crystal; space group; method; remark; highest phonon wavenumber at q = 0 (without LO–TO splitting) [cm^-1]
LuAP (LuAlO3); -; HSE06 hybrid DFT; without LO-TO splitting; 731
InSBr; R3m; HSE06+D3; without LO-TO splitting; 290
Lu2Hf2O7; Ama2; HSE06 hybrid DFT; without LO-TO splitting; 832
Zr(TeO3)2; P21; r2SCAN meta-GGA; without LO-TO splitting; 864
Y2Zr2O7; Ama2; HSE06 hybrid DFT; without LO-TO splitting; 804
Ba5Sr2O5(O2)2; I4/mmm; HSEsol; without LO-TO splitting; 1025
Tb2Hf2O7; Ama2; HSE06 hybrid DFT; without LO-TO splitting; 817
Lu2GaAlO6; P2_1/c; HSE06 hybrid DFT; without LO-TO splitting; 706
LaSc(BO3)2; P2_1; r2SCAN meta-GGA; without LO-TO splitting; 1374
NiHf(BO3)2; R-3; r²SCAN+U; without LO-TO splitting; 1243
Sr3VO4(AsO4); R3; r2SCAN meta-GGA; without LO-TO splitting; 899
Y2Te2O7; P2/c; r2SCAN meta-GGA; without LO-TO splitting; 792
LuHfTaO6; Pc; HSE06 hybrid DFT; without LO-TO splitting; 860
double perovskite La2MgZrO6; -; HSE06 hybrid DFT; without LO-TO splitting; 686
SrAlTaO5; C2/c; HSE06 hybrid DFT; without LO-TO splitting; 948
Sc2TiO5; P1; r2SCAN meta-GGA; without LO-TO splitting; 786
Sr2MoO5; P1; HSE06 hybrid DFT; without LO-TO splitting; 911
YHfTaO6; P21/c; r2SCAN meta-GGA; without LO-TO splitting; 825
LuMgAlO4; Pnma; HSE06 hybrid DFT; without LO-TO splitting; 785
SrAl2ThO6; I4/mmm; r2SCAN meta-GGA; without LO-TO splitting; 736
GdYGaAlO6; P-1; HSE06 hybrid DFT; without LO-TO splitting; 711
SrGe4O9; P321; HSE06 hybrid DFT; without LO-TO splitting; 936
CaLa2ZrO6; P2_1/c; HSE06 hybrid DFT; without LO-TO splitting; 667
wolframite-type ScTaO4; -; r2SCAN meta-GGA; without LO-TO splitting; 831